Calculated properties

Zr2SnSSe5 (space group Cm), +0.8% biaxial strain in the (001) plane by HSE06+D3(BJ) => calculated VBM–CBM gap 0.52 eV
Ge6Se5Te (space group C2/m), at 1 GPa by PBEsol => cell volume per atom 21.8 Å^3/atom
Ga2S2Te (space group I41md), +1% [100] uniaxial strain by TASK (remark: doubtful: the cell may not be fully relaxed) => electron band mass 0.53 mₑ
Fe3Ir8 (space group C2/m) by MACE-MPA-0 (machine-learned potential) (remark: without LO-TO splitting) => highest optical phonon frequency at Γ 204 cm⁻¹
Cd3N2 (space group C2/m), lattice parameters set to Ca3N2 values by LDA => DOS within ~0.4 eV of EF 0.228 states/eV per atom
Zr3TaGa2C2 (space group P-3m1) by r²SCAN => cell volume per atom 16.2 Å^3/atom
C28H14O6 (space group P21/c), at 8 GPa by HSE06+D3(BJ) => electron band mass 1.50 mₑ
Ni9ZnSb2 (space group P4/mmm) by PBEsol => DOS within ~0.4 eV of EF 0.827 states/eV per atom, spin polarization ratio near the Fermi energy -7.16 %, maximum local spin moment 0.179 Bohr magnetons